crystal, symmetry, case, theory, remark, result
Ir12TiHf3, P4/mmm, "neutral missing iridium atom (v(Ir)) (site 1 of 5), 32-atom cell", r²SCAN, -, "avg. 1NN radial relaxation around the defect (+ outward, − inward) -0.018 angstrom; maximum atomic displacement in the host lattice 0.037 angstrom"
Pd2Pt2Sr2P3, I-4m2, "(100) slab, 6.3 Å film", r²SCAN, -, E_vac − EF 3.97 eV
In3GaAl2As6, Pm, "Zn substituting for Al (site 2 of 2), 1 in 4", LDA, doubtful: it includes the strain energy of another functional's geometry, energy of substitution 1.11 eV
zircon-type VHoO4, -, "(100) slab, 3.6 Å film", PBEsol, -, E_vac − E_VBM 6.23 eV
Sn6AgAu2Pd3, C2/m, "(100) slab, 13.2 Å film", r²SCAN, doubtful, "near-Fermi-level density of states (DOS, window half-width ≈ 0.2 eV) 0.358 states/eV per atom"
ZrSnS2Se2, C2/m, "Cl substituting for Se (next to 1 Sn and 2 Zr), 1 in 8", r2SCAN+D3(BJ), -, "a 25.00 angstrom; lattice constant b 3.715 angstrom; c 6.620 angstrom; ⟨dNN⟩ (dopant site, 3-fold coordination) 2.754 angstrom; relative change in mean atomic volume 0.049 %"
TiNb3Hf2C6, C2/m, "(100) slab, 14.3 Å film", HSE06, doubtful: it includes the strain energy of another functional's geometry, surface energy per unit area 3.65 J/m^2
PbMg4Ba4Ge3, I4mm, -, r²SCAN, -, formation enthalpy -0.63 eV atom⁻¹
Ni2Nb3, I4/mmm, -, HSE12s, -, "near-Fermi-level density of states (DOS, window half-width ≈ 0.4 eV) 0.721 states/eV per atom"
Cd3K3OCl8, P1, far pair, HSE06, doubtful, computed largest Eg near the Fermi energy 2.942 eV
Al4Ga3AgCa2, P-4m2, "neutral aluminum interstitial (Al(i)), 30-atom cell, from the pure elements", r2SCAN+SOC, doubtful: it includes the strain energy of another functional's geometry, defect formation energy 2.01 eV
Bi2SnBa, Cmcm, "(110) slab, 9.0 Å film", MACE-MPA-0 (machine-learned potential), -, surface energy per unit area 0.38 J/m^2
KAg3Te2, C2/m, "(110) surface, 8.6 Å film", MS-B86bl, -, E_vac − E_VBM 3.89 eV
Ba2ZnO3, C2/c, "Fe substituting for Zn, 1 in 4", WC, doubtful: it includes the strain energy of another functional's geometry, energy of substitution 1.14 eV
Al6Cu2Ru3Co, I4mm, -, mBEEF, doubtful: it includes the strain energy of another functional's geometry, formation enthalpy -0.69 eV atom⁻¹
Ca2Ga7Ge, P-4m2, "neutral Ga vacancy (site 1 of 5), 30-atom cell, from the pure elements", PET-OMat-S (machine-learned potential), -, defect formation energy 0.56 eV
Sr2Zn4Ga3Ge, C222, "neutral Zn vacancy (site 2 of 3), 30-atom cell", r²SCAN, -, "avg. 1NN radial relaxation around the defect (+ outward, − inward) -0.057 angstrom; maximum atomic displacement in the host lattice 0.162 angstrom"
Ni2PdCo, P3m1, "(11-20) slab, 7.7 Å film", HISS, -, "near-Fermi-level density of states (DOS, window half-width ≈ 0.2 eV) 0.249 states/eV per atom; spin polarisation near the Fermi level -20.96 %"
Al8Mo2W, C2/m, -, r²SCAN, -, volume 14.9 Å3/atom
NiCoGe2, Pmn21, -, AM05, -, "near-Fermi-level density of states (DOS, window half-width ≈ 0.2 eV) 0.378 states/eV per atom"
GdSi, -, "(010) slab, about 8 Å thick, with La for the outermost Gd", HISS, -, E_vac − EF 2.47 eV
SrInClBr2, P21/m, "(010) surface, 11.8 Å film", r2SCAN+SOC, -, E_vac − E_VBM 5.84 eV
SnPtCa, P-62m, "(10-10) slab, 12.7 Å film", r²SCAN, -, E_vac − EF 3.03 eV
Ga2Te5, I4/m, "gallium-site nickel (Ni(Ga)), 1 in 8", PBEsol, doubtful, energy of substitution 1.72 eV